Calculated properties

Task: estimate the G₀W₀@r2SCAN, with spin-orbit coupling where it matters, averaged at 300 K, over all directions result for t-hafnium dioxide.
Answer: mean hole mass by G0W0 1.80 mₑ

Task: estimate the G₀W₀@r2SCAN, with spin-orbit coupling where it matters, averaged at 300 K, over all directions result for cubic Zn₂Sn₃O₈ in P4₃32.
Answer: mean hole mass by G0W0 4.23 mₑ

Task: estimate the G₀W₀@r2SCAN, with spin-orbit coupling where it matters, averaged at 300 K, over all directions result for Zn3SeS2 in Cc.
Answer: mean hole mass by G0W0 0.727 mₑ

Q: What does G₀W₀@r2SCAN, with spin-orbit coupling where it matters, averaged at 300 K, over all directions give for langasite-type BTGS?
A: The mean hole mass by G0W0 is 4.02 mₑ.

Task: estimate the G₀W₀@r2SCAN, with spin-orbit coupling where it matters, averaged at 300 K, over all directions result for antiperovskite Ca₃BiN in Pm-3m.
Answer: mean hole mass by G0W0 0.19 mₑ

Q: What does G₀W₀@r2SCAN, with spin-orbit coupling where it matters, averaged at 300 K, over all directions give for tetragonal Al₂GeSe in P-4m2?
A: The mean hole mass by G0W0 is 0.46 mₑ.

Task: estimate the G₀W₀@r2SCAN, with spin-orbit coupling where it matters, averaged at 300 K, over all directions result for wolframite-type scandium niobate in P2/c.
Answer: mean hole mass by G0W0 3.12 mₑ

Task: estimate the G₀W₀@r2SCAN, with spin-orbit coupling where it matters, averaged at 300 K, over all directions result for orthorhombic In₄AsP₃ in Amm2.
Answer: mean hole mass by G0W0 0.47 mₑ

Q: What does G₀W₀@r2SCAN, with spin-orbit coupling where it matters, averaged at 300 K, over all directions give for rhombohedral LuBi₃O₆ in R-3?
A: The mean hole mass by G0W0 is 5.61 mₑ.

Q: What does G₀W₀@r2SCAN, with spin-orbit coupling where it matters, averaged at 300 K, over all directions give for Na2AuAs in Cmcm (start: r²SCAN, carriers: holes)?
A: The mean hole mass by G0W0 is 0.33 mₑ.

Task: estimate the G₀W₀@r2SCAN, with spin-orbit coupling where it matters, averaged at 300 K, over all directions result for trigonal Sn₂Sb₂Te₅ in P-3m1.
Answer: mean hole mass by G0W0 0.325 mₑ

Task: estimate the G₀W₀@r2SCAN, with spin-orbit coupling where it matters, averaged at 300 K, over all directions result for cubic Zn₂Si₃O₈ in P4₃32.
Answer: mean hole mass by G0W0 3.04 mₑ

Q: What does G₀W₀@HSE06, with spin-orbit coupling where it matters, averaged at 300 K, over all directions give for rhombohedral Hg₄ZnS₅ in R3m (start: HSE06, carriers: holes)?
A: The mean hole mass by G0W0 is 0.971 mₑ.

Task: estimate the G₀W₀@r2SCAN, with spin-orbit coupling where it matters, averaged at 300 K, over all directions result for trigonal GaAlN₂ in P3m1.
Answer: mean hole mass by G0W0 1.68 mₑ

Q: What does G₀W₀@r2SCAN, with spin-orbit coupling where it matters, averaged at 300 K, over all directions give for orthorhombic BaTeS₃ in Pnma?
A: The mean hole mass by G0W0 is 1.27 mₑ.

Q: What does G₀W₀@r2SCAN, with spin-orbit coupling where it matters, averaged at 300 K, over all directions give for anti-K2NiF4-type Ca₄Bi₂O?
A: The mean hole mass by G0W0 is 0.308 mₑ.